r2SCAN+U predicts that Mo2WO6 (No. 136) (T/K = 300) has a frequency at 50% cumulative lattice thermal conductivity of 71 cm-1 and a frequency at 90% cumulative lattice thermal conductivity of 190 cm-1.